Formula  Symmetry  Case  Method  Remark  Result
Bi4AsO4Br  C2/m  -2% uniaxial strain along [100]  PBE  -  strain energy per atom 2.302 meV atom⁻¹; axial stress under uniaxial loading (tensile positive) -1.770 GPa
Ti2TaNbRu4  P4/mmm  +0.8% biaxial strain in the (001) plane  PBE  doubtful  strain energy per atom 1.834 meV atom⁻¹
Ba4Hf3ZrO10S2  P4mm  +2% biaxial strain in the (001) plane, other dimensions held  MACE-MPA-0 (machine-learned potential)  -  strain energy per atom 13.21 meV atom⁻¹; mean in-plane normal stress in the tension-positive convention 5.943 GPa
SnGe2SiO8  Pm  -4.5% uniaxial strain along [010], other dimensions held  rigid-ion Morse (force field)  -  strain energy per atom 33.48 meV atom⁻¹; axial stress under uniaxial loading (tensile positive) -25.94 GPa
SrMnO3  C2221  +3% biaxial strain in the (001) plane, other dimensions held  PBEsol  not the ground state; doubtful  strain energy per atom 17.78 meV atom⁻¹
Ge3SiO8  P2/m  +2.4% biaxial strain in the (010) plane, other dimensions held  PBEsol  doubtful  strain energy per atom 14.71 meV atom⁻¹
FeCo7  P-6m2  +0.8% biaxial strain in the (0001) plane  MEAM (force field)  -  strain energy per atom 1.669 meV atom⁻¹; mean in-plane normal stress in the tension-positive convention 2.943 GPa
SiO2  Ima2  +0.75% uniaxial strain along [100]  non-SCC DFTB (tight binding)  -  strain energy per atom 0.108 meV atom⁻¹; axial stress under uniaxial loading (tensile positive) 0.299 GPa
Cd3SeTe2  Cm  -0.5% uniaxial strain along [001]  MACE-MPA-0 (machine-learned potential)  -  strain energy per atom 0.053 meV atom⁻¹; axial stress under uniaxial loading (tensile positive) -0.098 GPa
Bi-IV  -  +1.5% biaxial strain in the (100) plane, other dimensions held  PBEsol  doubtful  strain energy per atom 5.116 meV atom⁻¹
Ti4GaAl3  Pmmm  +0.5% biaxial strain in the (010) plane  PBE  doubtful  strain energy per atom 0.590 meV atom⁻¹
InScO3  P3m1  +1.2% biaxial strain in the (11-20) plane  r2SCAN  -  strain energy per atom 1.906 meV atom⁻¹; mean in-plane normal stress in the tension-positive convention 2.412 GPa